GaInN<sub>4</sub>Sc<sub>2</sub> [P3m1], +0.8% uniaxial strain along [0001]
functional: PBEsol on HSE06 bands with spin–orbit coupling
spherically averaged electron mobility μ<sub>n</sub> (300 K): 478.3 cm2/V·s
electron mobility parallel to the applied stress at 300 K: 265.3 cm2/V·s
average μ<sub>e</sub> perpendicular to the stress direction at T = 300 K: 584.7 cm2/V·s
hole mobility at 300 K averaged over x, y and z: 21.72 cm2/V·s
hole mobility along the stress direction at 300 K: 0.045 cm2/V·s
μ<sub>p</sub> (⊥ stress, avg., 300 K): 32.55 cm2/V·s

trimagnesium dinitride [P-3m1]
functional: PBEsol on HSE06 bands with spin–orbit coupling
spherically averaged electron mobility μ<sub>n</sub> (300 K): 379.4 cm2/V·s
ab-plane electron mobility μ<sub>e</sub> at T = 300 K: 340.6 cm2/V·s
electron mobility (∥ c, 300 K): 457.2 cm2/V·s

InGaAlN3 [Cm], +1.6% biaxial strain in the (010) plane
functional: PBEsol on HSE06 bands with spin–orbit coupling
spherically averaged electron mobility μ<sub>n</sub> (300 K): 1076 cm2/V·s
electron mobility μ<sub>n</sub> (avg. in strained plane, T = 300 K): 1103 cm2/V·s
electron mobility perpendicular to the strained plane at 300 K: 1021 cm2/V·s
hole mobility at 300 K averaged over x, y and z: 37.55 cm2/V·s
average hole mobility in the strained plane at 300 K: 8.931 cm2/V·s
hole mobility perpendicular to the strained plane at 300 K: 94.79 cm2/V·s

B<sub>4</sub>N<sub>3</sub>P [Cm], -1% biaxial strain in the (001) plane
functional: PBEsol on HSE06 bands with spin–orbit coupling
spherically averaged electron mobility μ<sub>n</sub> (300 K): 492.3 cm2/V·s
electron mobility μ<sub>n</sub> (avg. in strained plane, T = 300 K): 450.6 cm2/V·s
electron mobility perpendicular to the strained plane at 300 K: 575.7 cm2/V·s
hole mobility at 300 K averaged over x, y and z: 413.0 cm2/V·s
average hole mobility in the strained plane at 300 K: 495.8 cm2/V·s

hafnium germanate [Cmmm], +1% biaxial strain in the (001) plane
functional: PBEsol on HSE06 bands with spin–orbit coupling
spherically averaged electron mobility μ<sub>n</sub> (300 K): 208.7 cm2/V·s
electron mobility μ<sub>n</sub> (avg. in strained plane, T = 300 K): 174.3 cm2/V·s
electron mobility perpendicular to the strained plane at 300 K: 277.5 cm2/V·s

AlInN<sub>2</sub> [Pmn2<sub>1</sub>]
functional: PBEsol on HSE06 bands with spin–orbit coupling
spherically averaged electron mobility μ<sub>n</sub> (300 K): 653.5 cm2/V·s
electron mobility parallel to the applied stress at 300 K: 775.7 cm2/V·s
average μ<sub>e</sub> perpendicular to the stress direction at T = 300 K: 592.3 cm2/V·s
hole mobility at 300 K averaged over x, y and z: 42.66 cm2/V·s
hole mobility along the stress direction at 300 K: 9.857 cm2/V·s
μ<sub>p</sub> (⊥ stress, avg., 300 K): 59.06 cm2/V·s

MgO<sub>3</sub>Zn<sub>2</sub> [I-4m2], at 10 GPa
functional: PBEsol on HSE06 bands with spin–orbit coupling
spherically averaged electron mobility μ<sub>n</sub> (300 K): 193.5 cm2/V·s
ab-plane electron mobility μ<sub>e</sub> at T = 300 K: 196.4 cm2/V·s
electron mobility (∥ c, 300 K): 187.7 cm2/V·s

gallium monoselenide [C2/m]
functional: PBEsol on HSE06 bands with spin–orbit coupling
spherically averaged electron mobility μ<sub>n</sub> (300 K): 213.0 cm2/V·s
hole mobility at 300 K averaged over x, y and z: 137.2 cm2/V·s
measured: GaSe (hexagonal): electron mobility = 60 cm²/(V s) (300 K); GaSe (phase not stated): hole mobility = 20 cm²/(V s) (298 K)